{"compound": "Sn2Zn3Se2Te3", "space_group": "C2/m", "method": "DFT (r2SCAN)", "density [g/cm³]": 6.431, "mean distance to the nearest neighbour [Å]": 2.748, "lattice constant a [Å]": 13.65, "lattice constant b [Å]": 4.112, "lattice constant c [Å]": 10.20, "β of the conventional cell [°]": 118.5}
{"compound": "PbCdS₂", "space_group": "P3m1", "system": "P = 2 GPa", "method": "DFT-LDA", "calculated smallest direct gap [eV]": 1.689}
{"compound": "La₄SbP₂Te", "space_group": "P2/m", "method": "DFT (r2SCAN)", "elastic Debye temperature [K]": 272.2}
{"compound": "TaPtTe₅", "space_group": "Cmcm", "system": "-1.5% biaxial strain parallel to (010)", "method": "rev-vdW-DF2", "density of states within about 0.4 eV of the Fermi level [states/eV per atom]": 0.297, "energy relative to the unstrained cell [meV/atom]": 5.959, "mean in-plane stress, positive in tension [GPa]": -2.302}
{"compound": "Y₅N₃O₃", "space_group": "Pmm2", "method": "DFT (r2SCAN)", "density [g/cm³]": 4.015, "mean distance to the nearest neighbour [Å]": 2.171, "lattice constant a [Å]": 3.754, "lattice constant b [Å]": 11.22, "lattice constant c [Å]": 5.251, "mean distance from the Y site to its 4 nearest neighbours [Å]": 2.232}
{"compound": "GdAgO₂", "space_group": "R3̄m", "method": "SevenNet-l3i5 (machine-learned potential)", "formation energy [eV/atom]": -2.22}
{"compound": "RbCoO₆Br", "space_group": "P312", "system": "keeping the RbCoO₆I lattice", "method": "TM", "magnetic moment [μB/atom]": 0.11}
{"compound": "PtMoO₄", "space_group": "P2/c", "method": "DFT-LDA", "density of states within about 0.4 eV of the Fermi level [states/eV per atom]": 0.406}